| formula | system | theory | maximum attractive force on the departing SiF [eV/Å] | distance risen by the SiF when the restoring force peaks [angstrom] | off-normal angle of the SiF trajectory as it gets clear of the surface [deg] | tangential translational energy of the SiF fragment as it breaks free of the surface [eV] | KE_rot + KE_vib of SiF as it clears the surface [eV] | slab kinetic energy at the moment of SiF escape [eV] |
|---|---|---|---|---|---|---|---|---|
| Si0.5Ge0.5(100)-(2×1), with one H on each dimer atom, then modified (H replaced by F: 1.6 per nm²) | recoil ejection of SiF from the surface, kick along the outward normal to the group SiF as a whole, which has 1 Si-Si and 2 Si-Ge bonds to the surface and whose Si lies 1.55 Å below the highest atom, 1.22 nm² cell at 0 K, one trajectory after a recoil of 7.872 eV | r2SCAN molecular dynamics | 4.37 | 1.08 | 49 | 0.46 | 0.01 | 0.59 |